{"compound": "one V atom on free-standing pristine monolayer 1T-HfS2", "method": "rev-vdW-DF2 on r²SCAN+rVV10 geometries", "remark": "the same calculation in r2SCAN+rVV10 missed its lab check; the saddle is unconfirmed; an electronic state is unsure; may not be converged", "transition-state energy relative to the isolated atom, for passage through the sheet [eV]": -1.31}
{"compound": "Pd5SnP", "space_group": "P4/mmm", "system": "r2SCAN structure", "method": "r²SCAN", "ρλ along the a axis at constant λ [×10⁻¹⁶ Ω m²]": 14.5, "product of bulk resistivity and electron mean free path for current along c, with constant mean free path [×10⁻¹⁶ Ω m²]": 14.0, "resistivity scaling figure of merit ρλ (constant-λ approximation, from orientation-averaged σ) [×10⁻¹⁶ Ω m²]": 14.3}